{"compound": "NaCl", "space_group": "Fm-3m, #225", "system": "tensile axis ∥ [110], all other σ_ij = 0", "method": "RPBE", "remark": "the same calculation in r2SCAN missed its lab check; in r2SCAN an instability sets in before the peak", "ideal tensile strength σ_ideal at the first Cauchy stress maximum [GPa]": 3.50}
{"compound": "ZrO2", "space_group": "P21/c, #14", "system": "baddeleyite-type, a < b < c setting, β = 99°, fully relaxed uniaxial tension in the [001] direction", "method": "r²SCAN", "remark": "this method missed its lab check; the functionals may not fail in the same way; the crystal gives way abruptly", "ideal tensile strength σ_ideal at the first Cauchy stress maximum [GPa]": 15.7}
{"compound": "W", "space_group": "Im-3m, #229", "system": "ordered alloy with Li substituting for 1 of 16 W atoms, W15Li (Pm-3m), neutral cell, [100] uniaxial tension with lateral and shear stresses relaxed", "method": "RPBE", "remark": "not checked against measurements; earlier instabilities weren't tested", "ideal tensile strength σ_ideal at the first Cauchy stress maximum [GPa]": 24.1, "critical engineering strain ε_c at peak tensile stress [%]": 15, "ideal tensile strength change (σ_alloy − σ_host)/σ_host [%]": -12.0}
{"compound": "SiO2", "space_group": "P41212, #92", "system": "α-cristobalite, uniaxial tension along [100], other stresses relaxed", "method": "RPBE", "remark": "the same calculation in r2SCAN missed its lab check; the crystal gives way abruptly", "ideal tensile strength σ_ideal at the first Cauchy stress maximum [GPa]": 41.5}
{"compound": "Ni3Al", "space_group": "Pm-3m, #221", "system": "L12, pulled along [111], free to relax laterally and in shear", "method": "GGA-PBEsol", "remark": "this method missed its lab check; in PBEsol an instability sets in before the peak", "ideal tensile strength σ_ideal at the first Cauchy stress maximum [GPa]": 36.8, "ideal strength to Young's modulus ratio": 0.105}
{"compound": "GaN", "space_group": "P63mc, #186", "system": "ordered alloy with Ge substituting for 1 of 8 Ga atoms, hexagonal wurtzite, P3m1-symmetric Ga7GeN8 cell with no net charge, stretched along [0001], free of lateral and shear stress", "method": "RPBE", "remark": "not checked against measurements; earlier instabilities weren't tested", "ideal tensile strength σ_ideal at the first Cauchy stress maximum [GPa]": 20.7, "critical engineering strain ε_c at peak tensile stress [%]": 12.5, "ideal tensile strength change (σ_alloy − σ_host)/σ_host [%]": -20.7}
{"compound": "BN", "space_group": "P63mc, #186", "system": "B4 structure, tensile axis ∥ [10-10], uniaxial stress state", "method": "GGA-PBEsol", "remark": "the same calculation in r2SCAN missed its lab check", "ideal tensile strength σ_ideal at the first Cauchy stress maximum [GPa]": 72.0}
{"compound": "Rh2Si", "space_group": "Pnma, #62", "system": "Co2Si-type, b < a < c, uniaxial tension along [001], all other stress components relaxed", "method": "RPBE", "remark": "the same calculation in r2SCAN missed its lab check", "ideal tensile strength σ_ideal at the first Cauchy stress maximum [GPa]": 9.83}
{"compound": "Σ3 (111)/[1-10] symmetric tilt boundary in face-centred cubic Au", "system": "elongated perpendicular to the interface at 0 K, in-plane lattice constrained, 12-site bicrystal, least width 2.9 Å, interfaces separated by 14 Å, 450 eV cutoff", "method": "r²SCAN", "remark": "not checked against measurements; a rearranged structure's, as it gave way in part first, so it may depend much on the loading steps; usually a few % past an instability", "ideal tensile strength (maximum normal stress) [GPa]": 11.7}
{"compound": "Au substituting for Cu at the Σ5 (210)[001] symmetric tilt grain boundary in fcc Cu", "system": "one Au atom per 0.14 nm² of boundary, pulled along its normal at 0 K with the lateral lattice held, 30-site bicrystal 3.6 Å across at its narrowest with boundaries 12 Å apart", "method": "GGA-PBEsol", "remark": "not checked against measurements; usually a few % past an instability", "ideal tensile strength (maximum normal stress) [GPa]": 21.0}
{"compound": "SnS2", "space_group": "P-3m1, #164", "system": "1T polytype, pulled in tension in the [2-1-10] direction, other stresses relaxed", "method": "optB88-vdW", "remark": "the same calculation in r2SCAN+rVV10 missed its lab check; in r2SCAN+rVV10 an instability sets in before the peak", "ideal tensile strength σ_ideal at the first Cauchy stress maximum [GPa]": 10.3}
{"compound": "Al3Sc", "space_group": "Pm-3m, #221", "system": "L12, pulled along [211], free to relax laterally and in shear", "method": "GGA-PBEsol", "remark": "the same calculation in r2SCAN missed its lab check; in r2SCAN an instability sets in before the peak", "ideal tensile strength σ_ideal at the first Cauchy stress maximum [GPa]": 14.9}
{"compound": "TiO2", "space_group": "I41/amd, #141", "system": "anatase, pulled along [110] with all other stresses relaxed to zero", "method": "HSE06 on r²SCAN geometries", "remark": "the same calculation in r2SCAN missed its lab check; in r2SCAN an instability sets in before the peak", "tensile σ_ideal (estimated at r2SCAN ε_peak) [GPa]": 47.4}
{"compound": "NbN", "space_group": "Fm-3m", "system": "under a constant hydrostatic pressure of 4 GPa, in tension along [100], other stresses relaxed, stress and strain counted from the hydrostatic state", "method": "GGA-PBEsol", "remark": "not checked against measurements; in r2SCAN the structure is unstable, or nearly so, even before it's strained; earlier instabilities weren't tested", "ideal tensile strength σ_ideal at the first Cauchy stress maximum [GPa]": 34.8, "critical engineering strain ε_c at peak tensile stress [%]": 12.5}
{"compound": "Nb", "space_group": "Im-3m, #229", "system": "tensile axis ∥ [111], all other σ_ij = 0", "method": "RPBE", "remark": "the same calculation in r2SCAN missed its lab check; in r2SCAN an instability sets in before the peak", "ideal tensile strength σ_ideal at the first Cauchy stress maximum [GPa]": 26.0}
{"compound": "InP", "space_group": "F-43m, #216", "system": "ordered alloy with Ga substituting for 1 of 8 In atoms, F-43m In7GaP8 cell, zero net charge, [111] tensile loading, transverse and shear stresses relaxed", "method": "RPBE", "remark": "not checked against measurements; earlier instabilities weren't tested", "ideal tensile strength σ_ideal at the first Cauchy stress maximum [GPa]": 8.88, "critical engineering strain ε_c at peak tensile stress [%]": 12.5, "ideal tensile strength change (σ_alloy − σ_host)/σ_host [%]": -4.5}